Calculated properties

We ran SG4 on Ti6LiZn2Sn3 (space group C2/m) and found that its energy of formation is -0.33 eV per atom.
We ran LDA on HfS2Cl2 (space group P-1) (remark: doubtful: it includes the strain energy of another functional's geometry) and found that its energy of formation is -1.58 eV per atom.
We ran r²SCAN+D4 on Cs2ZnI3Cl (space group Immm) and found that its energy of formation is -1.56 eV per atom.
We ran LDA on TlInPd2F6 (space group Fm-3m) (remark: doubtful: it includes the strain energy of another functional's geometry) and found that its energy of formation is -1.45 eV per atom.
We ran PBEsol on Ta3NbW2Ag2 (space group Pmm2) and found that its energy of formation is 0.17 eV per atom.
We ran PET-MAD-S 1.6 (machine-learned potential) on Nb4AuAlC2 (space group P-6m2) and found that its energy of formation is -0.55 eV per atom.
We ran SevenNet-0 (machine-learned potential) on ScIn2GaN4 (space group Pmm2) and found that its energy of formation is -0.36 eV per atom.
When BiGaF6 (space group R-3) is calculated with LDA, the energy of formation is -2.72 eV per atom.
We ran LDA on Ge6S2Te3Se (space group Cm) (remark: doubtful: it includes the strain energy of another functional's geometry) and found that its energy of formation is -0.17 eV per atom.
When SrAu2PdGe (space group Imm2) is calculated with PBEsol, the energy of formation is -0.56 eV per atom.
We ran SevenNet-l3i5 (machine-learned potential) on Mn2Nb5 (space group R-3m) and found that its energy of formation is 0.16 eV per atom.
We ran PET-MAD-S 1.6 (machine-learned potential) on ZrMo5C6 (space group P4/mmm) and found that its energy of formation is -0.06 eV per atom.
When YZn3P3 (space group P63/mmc) is calculated with SOGGA11 (remark: doubtful: it includes the strain energy of another functional's geometry), the energy of formation is -0.73 eV per atom.
When CaGaIn5 (space group P4/mmm) is calculated with rSCAN (remark: doubtful: it includes the strain energy of another functional's geometry), the energy of formation is -0.20 eV per atom.
We ran LDA on HgZn2Se3 (space group Cc) (remark: doubtful: it includes the strain energy of another functional's geometry) and found that its energy of formation is -0.49 eV per atom.
We ran SevenNet-l3i5 (machine-learned potential) on BeHg4S3Te2 (space group R3m) and found that its energy of formation is -0.12 eV per atom.
We ran SevenNet-l3i5 (machine-learned potential) on CaZrPd2 (space group P4/mmm) and found that its energy of formation is -0.66 eV per atom.
When Al4NP2As (space group Cm) is calculated with N12, the energy of formation is -0.47 eV per atom.
We ran MACE-MPA-0 (machine-learned potential) on YScSi (space group P4/nmm) and found that its energy of formation is -0.66 eV per atom.
We ran r²SCAN on NbIrNiAl (space group F-43m) and found that its energy of formation is -0.58 eV per atom.
When MgP2 (space group Pna2_1) is calculated with LDA (remark: doubtful: it includes the strain energy of another functional's geometry), the energy of formation is -0.36 eV per atom.
We ran HSE06 on CuAlSnS4 (space group I-4) and found that its energy of formation is -0.73 eV per atom.
When LaRu2Zn2C (space group P4/mmm) is calculated with LDA (remark: doubtful: it includes the strain energy of another functional's geometry), the energy of formation is -0.27 eV per atom.
When SiC3O8 (space group C2) is calculated with HSE06 (remark: doubtful: it includes the strain energy of another functional's geometry), the energy of formation is -1.37 eV per atom.